DFT results

HSE06 gives Mg2Zn3S4Se (space group I-4m2) a calculated direct band gap of 3.472 eV. HSE06 predicts that orthorhombic PtIr5Sc6(010) (space group Cmmm, orthorhombic) (6.6 Å thick) has a calculated bandgap of 0.00 eV. r²SCAN+rVV10 predicts that a neutral vacancy on the Rb sublattice in monoclinic RbGeF2Cl (space group P21/m, monoclinic) (40-atom supercell, referenced to the pure elements) has a formation energy of 5.15 eV. r2SCAN gives a neutral Sn-on-Ir antisite in Sc3Ir2Sn (space group P4/mmm) (24-atom cell) a mean radial shift ⟨Δr⟩ of the defect's first neighbours (negative if inward) of 0.064 Å and a largest displacement of a host atom of 0.129 Å. HSE06+D3 predicts that monoclinic Hf2S3Se (space group Pm, monoclinic) (remark: doubtful) has an effective mass of electrons of 0.56 m0. HISS predicts that a neutral C interstitial in La4Sn3 (space group I-43d) (28-atom cell) (remark: doubtful: the average over energy may be far from the value at the Fermi level itself, and can even change the other way) has an average DOS within approximately ±0.4 eV of the Fermi level of 0.312 states/eV per atom. r2SCAN gives hexagonal Ti2ZrHf6(10-10) (space group P6/mmm, hexagonal) (16.8 Å thick) a work function of 3.33 eV. PBEsol predicts that monoclinic Ag4AuPd(010) (space group C2/m, monoclinic) (8.1 Å thick) has a calculated bandgap of 0.00 eV. MACE-MPA-0 (machine-learned potential) gives the (10-10) surface of RhPdAs (space group P-62m) (22.3 Å film) a γ_surf of 1.17 J m⁻². r2SCAN gives a neutral Cd vacancy (next to 1 Se and 3 Te) in Cd4Zn3Se2Te5 (space group R3m) (42-atom cell) a mean radial shift ⟨Δr⟩ of the defect's first neighbours (negative if inward) of -0.309 Å and a largest displacement of a host atom of 0.336 Å. LDA gives a neutral vacancy on the Sb sublattice (site 3 of 8) in triclinic AlGa6InSb8 (space group P1, triclinic) (32-site supercell) a calculated HOMO-LUMO energy gap ΔE_HL of 0.000 eV. LDA predicts that a Si atom occupying an Al lattice site in orthorhombic AlZn2Ag4 (space group Cmmm, orthorhombic) (1-in-4 replacement) (remark: doubtful) has an average DOS within approximately ±0.4 eV of the Fermi level of 0.268 states/eV per atom. vdW-DF3-opt2 predicts that monoclinic CuAu3Pd2 (space group C2/m, monoclinic) has an average DOS within approximately ±0.4 eV of the Fermi level of 0.468 states/eV per atom. r2SCAN predicts that monoclinic CuAuPd3(001) (space group C2/c, monoclinic) (4.5 Å thick) has an average nearest-neighbour interatomic distance of 2.670 Å, a vertical distance between the film's topmost and bottommost nuclei of 2.436 Å and a closest atom–atom distance of 2.641 Å. r2SCAN gives orthorhombic CoZrSi2 (space group Immm, orthorhombic) an average DOS within approximately ±0.4 eV of the Fermi level of 0.347 states/eV per atom. LAK predicts that BaWO3 (space group Pm-3m) has an average DOS within approximately ±0.4 eV of the Fermi level of 0.384 states/eV per atom. When Ag2CO3 (P21/m) is measured, the band gap is 2.5 eV (monoclinic). HSE06 predicts that Ag2CO3 (space group P21/m) has a calculated largest E_g near the Fermi energy of 2.051 eV and a calculated HOMO-LUMO energy gap ΔE_HL of 2.051 eV. HSE06 gives neutral interstitial Pd in monoclinic BiPdBaSb (space group P21/m, monoclinic) (32-atom supercell, referenced to the pure elements) (remark: doubtful: it includes the strain energy of another functional's geometry) a formation energy of -0.43 eV. HSE06 predicts that neutral interstitial Na in monoclinic Na2Te3Mo3O16 (space group C2, monoclinic) (24-site supercell) (remark: doubtful: the result may have an error that comes from the set-up or the analysis) has a largest local magnetic moment (spin contribution) of 0.450 μB. PET-OMat-S (machine-learned potential) predicts that hexagonal Ni2ScSb(10-10) (space group P63/mmc, hexagonal) (10.9 Å thick) has a γ_surf of 1.61 J m⁻². optB86b-vdW gives tetragonal FeVMg6O8 (space group P4/mmm, tetragonal) an average DOS within approximately ±0.4 eV of the Fermi level of 0.301 states/eV per atom, a spin polarization ratio near the Fermi energy of -14.90 % and a largest local magnetic moment (spin contribution) of 3.332 μB. LDA gives neutral C in an interstitial position in monoclinic FeZr2Si2 (space group C2/m, monoclinic) (30-atom supercell, referenced to the pure elements) (remark: doubtful: it includes the strain energy of another functional's geometry) a formation energy of 0.66 eV. MACE-MPA-0 (machine-learned potential) gives orthorhombic Ti2Ca2S3O3 (space group Fmm2, orthorhombic) an atomic volume of 16.3 A^3/atom. MACE-MPA-0 (machine-learned potential) gives a P atom occupying an As lattice site (site 1 of 3) in orthorhombic Cu3AuBa2As4 (space group C222, orthorhombic) (1-in-12 replacement) a substitution energy of 0.12 eV. HSE06 gives a (11-20) film of PtY2Te (around 12 Å in thickness, indices relative to the ordered structure's axes) a calculated bandgap of 0.00 eV. LDA gives a Ti atom occupying a Sc lattice site in monoclinic Sc2LaMg9 (space group C2/m, monoclinic) (1-in-6 replacement) (remark: doubtful: it includes the strain energy of another functional's geometry) a substitution energy of 1.19 eV. HISS+SOC gives tetragonal BiAlPt2Zr2(110) (space group I-42d, tetragonal) (11.2 Å thick) an E_vac − E_VBM of 4.03 eV. r2SCAN gives monoclinic AuCdTi2 (space group P21/m, monoclinic) an average DOS within approximately ±0.4 eV of the Fermi level of 0.685 states/eV per atom. r2SCAN predicts that a neutral Ga vacancy (site 2 of 2) in InGa6N7 (space group R3) (28-atom cell, from the pure elements) has a formation energy of 7.30 eV. r2SCAN predicts that monoclinic Al3CoTi4 (space group Cm, monoclinic) has a unit-cell parameter a of 10.54 Å, a b of 3.023 Å, a c of 9.085 Å, a density of 4.483 g cm⁻³, an average nearest-neighbour interatomic distance of 2.610 Å and a β angle of the conventional unit cell of 122.0 deg. r2SCAN gives a vanadium atom occupying a Mo lattice site in cubic GaCoMo (space group F-43m, cubic) (1-in-8 replacement) (remark: doubtful) a substitution energy of -0.19 eV. r²SCAN-L predicts that a neutral Sb-on-Ga antisite defect (site 2 of 3) in triclinic Al2Ga5Sb7 (space group P1, triclinic) (28-site supercell) has a calculated largest E_g near the Fermi energy of 0.423 eV and a calculated HOMO-LUMO energy gap ΔE_HL of 0.000 eV.